DFT results

According to r2SCAN, ordered Fe3Ge0.5Si0.5 in P4/mmm has a mean on site force constant (Fe) of 160 N/m, a mean on site force constant (Ge) of 157 N/m and a mean on site force constant (Si) of 143 N/m.